orthorhombic Cs2HfSeS2 (Cmcm) was studied in the Bethe-Salpeter equation (on r²SCAN's bands), where its lowest singlet exciton binding energy from the Bethe–Salpeter equation equals 0.594 eV, its energy separation from S1 to the first bright excitonic state equals 0.000 meV, its first bright exciton's total oscillator strength equals 0.54 per nm³, its f_osc (first bright exciton, optimal polarization) equals 1.6 per nm³ and its ΔEST equals 66.7 meV.

monoclinic diindium triselenide (In2Se3) (Cc) (temperature: 300) was studied in Boltzmann equation in PET-MAD, on a structure that the potential relaxed and DFT didn't, where its ratio of coherences' conductivity κC to total lattice thermal conductivity at 300 K (Boltzmann equation, machine-learned force field) equals 7 %, its Γ_4ph/Γ_total of heat-carrying modes (300 K, BTE, ML potential) equals 9 % and its phonon mean free path at 50% cumulative lattice thermal conductivity at 300 K (BTE, machine-learning potential) equals 51.6 nm.

Zr3O (P6322) was studied in DFT-PBEsol, where its thermal pressure coefficient at 300 K (PBEsol) equals 3.04 MPa/K and its absolute value of the average CLTE at 300 K, calculated with PBEsol equals 7.2 ppm/K.

Within phonons alone in PBEsol, at 300 K, rhombohedral Ca-Pd-Zn compound Ca2Pd3Zn (R-3m) is found to have an electron mean free path λ (300 K) of 20.1 nm.